Computed values

GaInS2 [P63mc], 2D sheet, 1L | PET-MAD-S 1.6+D3(BJ) (machine-learned potential) | cleavage energy 0.31 J/m²
NiO8ICl [R3], 2D sheet, 2 layers thick | rVV10 | cleavage energy 0.26 J/m²
SnCuO2 [P4mm], 2D sheet, 3 layers thick | rev-vdW-DF2 | cleavage energy 0.27 J/m²
MoW3S6Se2 [Cm], 2D sheet, 2 layers thick | MACE-MPA-0+D3(BJ) (machine-learned potential) | cleavage energy 0.50 J/m²
Sb2Se2Te [R-3m], 2D sheet, 2 layers thick | PBE+D4 | cleavage energy 0.42 J/m²
SnTiHf4S12 [P-1], 2D sheet, 2 layers thick | rev-vdW-DF2 | cleavage energy 0.33 J/m²
CdI2-type MgI2 [P-3m1], 2D sheet, 3 layers thick | DFT (LDA) | cleavage energy 0.14 J/m²
TiSn2S6 [C2/m], sheet, 1 layer | PET-OMat-S+D3(BJ) (machine-learned potential) | cleavage energy 0.35 J/m²
FeOCl [Pmmn], 2D sheet, 3 layers thick | rVV10 (remark: not the ground state) | cleavage energy 0.32 J/m²
1T-Nb2CS2 [P-3m1], 2D sheet, 1L | PBE+D3(BJ) | cleavage energy 0.59 J/m²
ZrHf4Se10 [C2/m], 2D sheet, 1L | PET-OMAD-S+D3(BJ) (machine-learned potential) | cleavage energy 0.72 J/m²
3R-MoS2 [R3m], sheet, 1 layer | rev-vdW-DF2 | cleavage energy 0.51 J/m²
rhombohedral graphite (C) [R-3m], sheet, 4 layers | DFT-PBEsol (remark: doubtful: it includes the strain energy of another functional's geometry) | cleavage energy 0.01 J/m²
SnTiZr2N4Cl4 [Fmm2], 2D sheet, 1L | r²SCAN+D3(BJ) | cleavage energy 0.24 J/m²
α-GeSe, 2D sheet, 1L | rev-vdW-DF2 | cleavage energy 0.48 J/m²
Cu2SO4 [Fddd], 2D sheet, 3 layers thick | r²SCAN+D4 | cleavage energy 0.57 J/m²